Calculated properties

Task: estimate the r²SCAN+rVV10 result for SnPbS2 (space group Amm2) ((001) plane strained biaxially by -1%).
Answer: mean electron mass 0.21 m_e

Q: What does TM give for PbZrSr2O6 (space group Pmma)?
A: The mean electron mass is 0.40 m_e.

Task: estimate the DFT (r2SCAN) result for Cs2K2Mg4Sb3As (space group I4mm).
Answer: mean electron mass 0.19 m_e

Task: estimate the DFT (r2SCAN) result for TlY2CsTe4 (space group P-6m2) ((0001) plane strained biaxially by -1.2%).
Answer: mean electron mass 0.55 m_e

Task: estimate the DFT (LDA) result for BaGa2PbO6 (space group R-3).
Answer: mean electron mass 0.37 m_e

Q: What does DFT (r2SCAN) give for MnCs2Br4 (space group I4/mmm) (remark: not the ground state; doubtful)?
A: The mean electron mass is 1.25 m_e.

Task: estimate the DFT (PBEsol) result for Cs2GeClBr3 (space group Immm) ((001) in-plane biaxial strain of -3%, no out-of-plane cell relaxation).
Answer: mean electron mass 0.13 m_e

Task: estimate the hybrid DFT (HSE06) result for hafnon (HfSiO4).
Answer: mean electron mass 3.20 m_e

Q: What does DFT (PBEsol) give for ordered Si0.5Ge2.5N4 (space group Pm) (under +3.6% shear between [001] and [010])?
A: The mean electron mass is 0.28 m_e.

Task: estimate the DFT (r2SCAN) result for PbCs2Cl2At2 (space group I4/mmm).
Answer: mean electron mass 0.34 m_e

Q: What does rVV10 give for C6H7FO3 (space group P1) (pressure: 4 GPa)?
A: The mean electron mass is 1.93 m_e.

Task: estimate the AM05 result for zinc-blende AlP (space group F-43m).
Answer: mean electron mass 0.32 m_e

Q: What does MVS give for AgK2Cs3Sb2 (space group R-3m)?
A: The mean electron mass is 0.25 m_e.

Q: What does LMBJ give for NbScPb2O6 (space group C2/m)?
A: The mean electron mass is 0.98 m_e.

Task: estimate the rMS-RPBEl result for Ge3S5Se (space group R3).
Answer: mean electron mass 0.36 m_e

Task: estimate the r²SCAN+rVV10 result for C28H32CdO9 (space group C2) (at 3 GPa).
Answer: mean electron mass 2.58 m_e